formula & symmetry & theory & result \\
\hline
CBrN & No. 129 & r2SCAN+D3(BJ) & minimum optical phonon frequency ω$_{min}$ at the Γ point (imaginary modes negative) 61.19 cm^-1 \\
SrMoW$_{5}$S$_{8}$ & No. 1 & DFT-PBEsol & density of states within about 0.4 eV of the Fermi energy 0.518 states/eV per atom \\